Computed values

Mn₆Co₅Ge (space group Cmmm, No. 65), (010) surface plane, thickness t = 12.1 Å
functional: r²SCAN
surface energy: 2.47 J/m²

Ni3Ga2Al (space group P-3m1)
functional: HSE06
calculated band gap: 0.00 eV

NdScO₄ (space group Cm, No. 8)
functional: r²SCAN
calculated band gap: 2.04 eV

BeAg₂GeSe₄ (space group I4̄, No. 82), arsenic-on-selenium substitution (AsSe), 1/16 substitution
functional: GAM
net spin moment of the cell: 1 μB
largest spin moment on one atom: 0.238 μB

In4GaAlN6 (space group P3), neutral In vacancy (site 1 of 2), 36-atom cell, from the pure elements
functional: MACE-MPA-0 (machine-learned potential)
defect formation energy: 4.72 eV

MgPdAu₆ (space group Fmmm, No. 69), (110) surface plane, thickness t = 11.7 Å
functional: WC
density of states within about 0.2 eV of the Fermi level: 0.348 states/eV per atom

ordered AlP₀.₆₂₅As₀.₃₇₅ (space group Cm, No. 8)
functional: r²SCAN+rVV10
remark: doubtful: it includes the strain energy of another functional's geometry
energy of formation: -0.67 eV per atom

Rh₃Zn₂Al (space group Cmmm, No. 65), neutral vacant aluminum site (VAl), 36 atoms per supercell, pure elements as reference
functional: r²SCAN
defect formation energy: 4.73 eV

Ag6Al (space group R-3)
functional: r²SCAN+SOC
remark: doubtful: it includes the strain energy of another functional's geometry
energy of formation: -0.02 eV per atom

Ga₂AlPAs₂ (space group P3m1, No. 156), neutral vacant gallium site (VGa) (site 1 of 4), 48 atoms per supercell
functional: r²SCAN
mean outward shift of the defect site's first shell of neighbours: -0.111 Å
largest shift of a host atom: 0.150 Å

CaZr₂Pd₉ (space group P4/mmm, No. 123), tantalum-on-zirconium substitution (TaZr), 1/4 substitution
functional: PET-OMAD-S (machine-learned potential)
substitution energy: 1.24 eV

Ca₆SO₂Cl₆ (space group P3̄1m, No. 162)
functional: HSE06+D3
hole mass (harmonic mean over directions): 1.672 m_e
energy of mixing from Ca2SCl2 and Ca2OCl2 in the P-3m1 structure: 35.75 meV/atom

Hf₅Zn (space group P4/mmm, No. 123)
functional: PBEsol
energy of formation: -0.05 eV per atom

TeO3 (space group R-3c), Ru substituting for Te, 1 in 8
functional: r²SCAN
remark: doubtful: two programs disagree under PBEsol
substitution energy: 1.37 eV

Mg8La (space group I4/mmm), (110) surface, 6.8 Å film
functional: SevenNet-0 (machine-learned potential)
surface energy: 0.58 J/m²

platinum silicide (space group I4/mcm, No. 140), (100) surface plane, thickness t = 8.2 Å
functional: AM05
density of states within about 0.2 eV of the Fermi level: 0.357 states/eV per atom